| compound | space group | case | method | result |
|---|---|---|---|---|
| B5Al3PSb7 | Pmm2 | -1.6% uniaxial strain along [100] | r²SCAN | longest P bond length in the first coordination shell 2.027 Å; average Poisson strain 0.332 % |
| monoclinic Al6BiGa2P6Sb | Cm, No. 8 | at 1 GPa | r²SCAN | longest P bond length in the first coordination shell 2.411 Å; ΔV/V -1.283 % |
| orthorhombic AlIn5P3Sb3 | Amm2, No. 38 | under uniaxial strain of +2.4% in the [010] direction | r²SCAN | longest P bond length in the first coordination shell 2.965 Å; average Poisson strain -0.506 % |
| monoclinic Al5As7Ga3P | Pm, No. 6 | under uniaxial strain of -0.8% in the [001] direction | HSE | longest P bond length in the first coordination shell 2.413 Å; average Poisson strain 0.175 % |
| monoclinic AsBi2PSc4 | P2/m, No. 10 | under biaxial strain of -1% in the (010) plane | r²SCAN | longest P bond length in the first coordination shell 2.713 Å; (010) out-of-plane strain 0.724 % |
| monoclinic C12H28NiP2Se4 | P21/c, No. 14 | at 6 GPa | r2SCAN+rVV10 | longest P bond length in the first coordination shell 1.811 Å; ΔV/V -21.48 % |
| Ga2Al6N6AsP | Cm | +3% uniaxial strain along [100] | r²SCAN | longest P bond length in the first coordination shell 2.308 Å; average Poisson strain -0.579 % |
| BaSi7P10 | P1 | +1.6% biaxial strain in the (001) plane | HSE | longest P bond length in the first coordination shell 2.323 Å; (001) out-of-plane strain -0.741 % |
| Ba2CuP2 | Cmc21 | - | r²SCAN | longest P bond length in the first coordination shell 2.317 Å |
| monoclinic AsP2Sb3Sc6 | C2/m, No. 12 | under biaxial strain of -0.5% in the (010) plane | r²SCAN | longest P bond length in the first coordination shell 2.697 Å; (010) out-of-plane strain 0.401 % |
| orthorhombic AgPSe | Pnma, No. 62 | under biaxial strain of +0.8% in the (001) plane | r²SCAN | longest P bond length in the first coordination shell 2.401 Å; (001) out-of-plane strain -0.866 % |
| Ga5N2P2As | Imm2 | +1% uniaxial strain along [010] | r²SCAN | longest P bond length in the first coordination shell 2.318 Å; average Poisson strain -0.276 % |